| crystal | case | theory | remark | result |
|---|---|---|---|---|
| IrO(CH2CHCH2)(ads) → IrO(ads) + CH2CHCH2(ads) on Ir(211) | - | r²SCAN+rVV10//rev-vdW-DF2 | the same calculation in rev-vdW-DF2 missed its lab check | forward barrier Ea,fwd, referenced to the adsorbed reactant 0.30 eV |
| N adatom on MnP-type PdSi(010), one per surface cell | 137 Å² surface cell | LAK + Boltzmann transport | the same calculation in r2SCAN missed its lab check on pure metals | degree of diffuse electron scattering, 1 - p (0 when purely specular) 0.764; excess resistivity × film thickness per surface, thick-film limit, mean over current directions 17.30 μΩ cm nm; surface-scattering contribution to the resistivity–thickness product per surface, thick-film limit, current along [100] 14.63 μΩ cm nm; surface-scattering contribution to the resistivity–thickness product per surface, thick-film limit, current along [001] 19.96 μΩ cm nm; diffuse scattering cross section per defect 37.9 Å²; defect contribution to resistivity times film thickness, relative to the clean surface and normalized to 1 defect/nm² 8.58 μΩ cm nm |
| gas-phase reaction Cu(OtBu) → Cu(OH) + Me2C=CH2 | - | PBE0-D3(BJ) | - | magnitude of the imaginary frequency at the transition state 1634 cm^-1; d(C-H) of the breaking bond in the transition state 1.569 Å; d(O-C) of the breaking bond in the transition state 1.544 Å; forming O-H bond length in the transition state 1.110 Å |
| Al-substituting Zr at the [001] symmetric tilt Σ5 (210) grain boundary in CsCl-type NiAl | one solute atom per 0.73 nm² | r2SCAN meta-GGA | not checked against measurements | E_seg,min (from a substitutional site in bulk NiAl, negative if bound) -1.47 eV |